[vdW-DF2] V2N (divanadium nitride) [I41/amd, tetragonal]: near-Fermi-level density of states (DOS, window half-width ≈ 0.2 eV) = 0.637 states/eV per atom